Q: What does r²SCAN+rVV10 give for rock-salt AlN with 12.5% of the cations replaced by Mg and 4.17% of the N atoms removed for charge neutrality (stress-free, one quasi-random Al42Mg6N46 cell) (remark: not checked against measurements)?
A: The a is 4.081 angstrom.